[optB88-vdW//rev-vdW-DF2] surface-bound cyclo-C(CH2)CHCHCHCH on Si-terminated, (210)-oriented HfSi (unit cell with b < c < a) (remark: the same calculation in rev-vdW-DF2 missed its lab check): E_ads (negative if bound) = -2.45 eV, formation energy (reference species: CH4(g), H2(g)) = 5.32 eV
[r2SCAN+rVV10//rev-vdW-DF2] I* on Si-terminated C54-TiSi2(111) (Si precoverage 17.6 nm⁻²), 1.36 nm² cell (remark: the same calculation in rev-vdW-DF2 missed its lab check on clean surfaces; the surface itself rearranges; the layer rearranges into a lower form than its reference; the layer has a lower arrangement that the search missed; the search may have missed a lower arrangement of the layer): E_ads (negative if bound) = -2.92 eV, shift in adsorption energy vs. the clean surface (positive if weaker) = -0.47 eV
[ωB97M-V//r2SCAN+rVV10] MeOH adsorbed on amorphous InGaZnO4 with 6.9 OH per nm², coverage 0.86 per nm², intact (remark: not checked against measurements; one small patch, and a learned potential made the glass; the surface is metastable, as it has a lower form; at best metastable, as a reacted form is lower in r2SCAN+rVV10): adsorption energy E_ads (negative = exothermic) = -0.97 eV
[rev-vdW-DF2//r2SCAN+rVV10] HfI4 adsorbed on bare monoclinic WO3(001), coverage 0.92 per nm², intact (remark: not checked against measurements): adsorption energy E_ads (negative = exothermic) = -1.50 eV
[HSE06-D3//r2SCAN+rVV10] H2S precursor or reactant on an unpassivated monoclinic ZrO2(-111) surface, coverage 0.75 per nm², intact (remark: not checked against measurements; at best metastable, as a reacted form is lower in r2SCAN+rVV10): adsorption energy E_ads (negative = exothermic) = -0.89 eV
[ωB97M-V//r2SCAN+rVV10] TiCl4/Cu2O(111), clean surface, coverage 0.81 per nm², intact (remark: not checked against measurements; distant slab atoms move, so it may depend on the cell's size; the surface is metastable, as it has a lower form): adsorption energy E_ads (negative = exothermic) = -3.16 eV
[vdW-DF2] HCl/Mo(110), clean surface, coverage 0.89 per nm², intact (remark: the same calculation in r2SCAN+rVV10 missed its lab check; at best metastable, as a reacted form is lower in r2SCAN+rVV10): adsorption energy E_ads (negative = exothermic) = -0.20 eV
[rev-vdW-DF2//r2SCAN+rVV10] (benzene)(1,3-cyclohexadiene)ruthenium adsorbed on amorphous SiO2 with 2.1 OSiMe3 and 2.1 OH per nm², coverage 0.69 per nm², intact (remark: not checked against measurements; one small patch, and a learned potential made the glass; the surface is metastable, as it has a lower form): adsorption energy E_ads (negative = exothermic) = -0.68 eV
[HSE06-D3//r2SCAN+rVV10] octafluorocyclobutane adsorbed on bare bixbyite Y2O3(111), coverage 0.52 per nm², intact (remark: not checked against measurements): adsorption energy E_ads (negative = exothermic) = -0.60 eV
[r2SCAN+rVV10//rev-vdW-DF2] HI on the Ni/Si-terminated NiSi(010) surface (b < a < c setting) (remark: the same calculation in rev-vdW-DF2 missed its lab check): E_ads (negative if bound) = -0.47 eV
[r2SCAN+rVV10//rev-vdW-DF2] Al(EtCp)(CH3)2 adsorbed on Al/Co-terminated CoAl(110) (remark: the same calculation in rev-vdW-DF2 missed its lab check; some starts fell apart, so it may be short-lived; the slab's lower magnetic state isn't used): E_ads (negative if bound) = -3.18 eV, ΔEf (vs. Al(s), CH4(g), H2(g)) = 6.03 eV
[vdW-DF2] TaCl5 adsorbed on bare cubic TaN(100), distorted, coverage 0.65 per nm², intact (remark: the same calculation in r2SCAN+rVV10 missed its lab check; the clean slab has a lower form in this method; the thin slab distorts; the surface is metastable, as it has a lower form): adsorption energy E_ads (negative = exothermic) = -4.00 eV
[rev-vdW-DF2//r2SCAN+rVV10] SiH2(NHtBu)2 adsorbed on fluorinated α-Al2O3(0001), with 15.3 bridging F per nm², coverage 0.73 per nm², intact (remark: not checked against measurements): adsorption energy E_ads (negative = exothermic) = -0.47 eV
[r2SCAN+rVV10] C2H4 precursor or gas species adsorbed on hydroxylated anatase TiO2(001), terminal OH site density 4.7/nm², coverage 0.78 per nm², intact (remark: not checked against measurements; the real surface's reconstruction is left out): adsorption energy E_ads (negative = exothermic) = -0.39 eV
[rev-vdW-DF2//r2SCAN+rVV10] AlMe2Cl adsorbed on amorphous Si3N4 with 4.3 F and 4.3 NH per nm², coverage 0.86 per nm², intact (remark: not checked against measurements; one small patch, and a learned potential made the glass; counts from the monomer, though the vapour can be largely dimers; the surface is metastable, as it has a lower form): adsorption energy E_ads (negative = exothermic) = -1.15 eV
[ωB97M-V//r2SCAN+rVV10] SiMe3(OEt) adsorbed on 4H-SiC(0001), with one OH on each top Si atom, coverage 1.02 per nm², intact (remark: not checked against measurements; an idealized termination): adsorption energy E_ads (negative = exothermic) = -0.64 eV
[r2SCAN+rVV10] Ru(EtCp)2 adsorbed on Ge(100)-(2×1), with one Cl on each dimer atom, coverage 0.78 per nm², intact (remark: not checked against measurements; the gap nearly closes, so it's sensitive to the cell and method): adsorption energy E_ads (negative = exothermic) = -0.70 eV
[HSE06-D3//r2SCAN+rVV10] CF4 adsorbed on Si(111), with one H on each top Si atom, coverage 0.87 per nm², intact (remark: not checked against measurements): adsorption energy E_ads (negative = exothermic) = -0.11 eV
[RPBE-D3//r2SCAN+rVV10] Hf(NMe2)4 adsorbed on a free monolayer of MoS2, with one top S in 16 missing, coverage 0.72 per nm², intact (remark: not checked against measurements; the gap nearly closes, so it's sensitive to the cell and method): adsorption energy E_ads (negative = exothermic) = -0.93 eV
[r2SCAN+rVV10] MoOCl4 adsorbed on the Ir(111)(2×2)-O surface with O in fcc hollows at 1/4 ML, coverage 0.98 per nm², intact (remark: not checked against measurements; at best metastable, as a reacted form is lower in r2SCAN+rVV10): adsorption energy E_ads (negative = exothermic) = -2.28 eV
[ωB97M-V//r2SCAN+rVV10] TiCl4/Cl/Si0.5Ge0.5(100)-(2×1) with 1 ML Cl, i.e. one Cl per surface dimer atom, coverage 0.82 per nm², intact (remark: not checked against measurements; one random arrangement of the alloy): adsorption energy E_ads (negative = exothermic) = -0.35 eV
[HSE06-D3//r2SCAN+rVV10] atomic O adsorbed on fluorinated hexagonal La2O3(0001), with 15.0 F per nm², coverage 0.83 per nm² (remark: not checked against measurements; the clean slab may have lower forms; one of several forms of this termination; the surface is metastable, as it has a lower form; a bond of the surface opens): adsorption energy E_ads (negative = exothermic) = -2.65 eV, adsorption energy relative to ½ O2 = 0.07 eV
[RPBE//rev-vdW-DF2] AlF3 adsorbed on Al/Ni-terminated NiAl(110) (remark: the same calculation in rev-vdW-DF2 missed its lab check): E_ads (negative if bound) = -1.21 eV, ΔEf (vs. Al(s), HF(g), H2(g)) = -4.73 eV
[rev-vdW-DF2] CH2CHCHCH2 adsorbed on N/Ti-terminated TiN(100) (remark: this method missed its lab check): E_ads (negative if bound) = -1.10 eV, formation energy (reference species: CH4(g), H2(g)) = 3.67 eV
[optB88-vdW//rev-vdW-DF2] Al(CH3CH(CH2)CH3)Br2 adsorbed on Al/Sc-terminated Al3Sc(111) (remark: the same calculation in rev-vdW-DF2 missed its lab check): E_ads (negative if bound) = -2.19 eV, formation energy referenced to solid Al and gas-phase HBr, CH4 and H2 = -2.04 eV
[rev-vdW-DF2] B(NMe2)3 adsorbed on bare Cu(111), coverage 1.14 per nm², intact (remark: the same calculation in r2SCAN+rVV10 missed its lab check): adsorption energy E_ads (negative = exothermic) = -0.78 eV
[RPBE//rev-vdW-DF2] HCl adsorbate on a tetragonal MoSi2(112) slab with Si termination and a pre-existing O adlayer of 14.5 atoms nm⁻², 1.24 nm² cell (remark: the same calculation in rev-vdW-DF2 missed its lab check on clean surfaces; the surface itself rearranges; the layer has a lower arrangement that the search missed; may include a further rebuilding of the surface): E_ads (negative if bound) = 0.03 eV, shift in adsorption energy vs. the clean surface (positive if weaker) = 0.02 eV
[rev-vdW-DF2//r2SCAN+rVV10] Si(nPr)Cl3 adsorbed on bare α-MoO3(010), coverage 0.77 per nm², intact (remark: not checked against measurements): adsorption energy E_ads (negative = exothermic) = -0.34 eV
[RPBE-D3//r2SCAN+rVV10] acetylacetone (enol) adsorbed on bare GaAs(110), coverage 0.74 per nm², intact (remark: the same calculation in r2SCAN+rVV10 missed its lab check): adsorption energy E_ads (negative = exothermic) = -0.73 eV
[vdW-DF2] EtI adsorbed on Ru(0001), with a full layer of H in fcc hollows, coverage 0.99 per nm², intact (remark: not checked against measurements): adsorption energy E_ads (negative = exothermic) = -0.37 eV
[rev-vdW-DF2] CO on Rh(211) with 15.0 preadsorbed O atoms per nm², 1.07 nm² cell (remark: this method missed its lab check on clean surfaces; an adsorbed state may be short-lived; the search may have missed a lower arrangement of the layer): E_ads (negative if bound) = -1.04 eV, shift in adsorption energy vs. the clean surface (positive if weaker) = 1.13 eV
[RPBE] PH3 adsorbed on W(110)-(2×1)-O with 0.5 ML O in threefold hollows, coverage 0.88 per nm², intact (remark: not checked against measurements; at best metastable, as a reacted form is lower in r2SCAN+rVV10): adsorption energy E_ads (negative = exothermic) = -0.52 eV